DFT results

According to PBE, rhombohedral AlLaO3 (+2% (0001) biaxial strain) has an energy relative to the unstrained structure of 10.93 meV atom⁻¹ and an avg. in-plane stress (+ = tension) of 7.680 GPa.